* CoSi₂ (Fm-3m), Cu impurity, chemical-potential range limited by precipitation of the pure elements or by vacancies forming spontaneously, without other compounds as competing phases: DFT-r2SCAN (remark: this method missed its lab check; this route is in doubt) Co-rich equilibrium activation enthalpy of diffusion via V_Co, with its most stable site as the zero of energy 5.26 eV, Q (V_Si mechanism, equilibrium, Co-rich, from the most stable site) 3.49 eV, Q (V_Co mechanism, equilibrium, Si-rich, from the most stable site) 3.56 eV, Si-rich equilibrium activation enthalpy of diffusion via V_Si, with its most stable site as the zero of energy 5.48 eV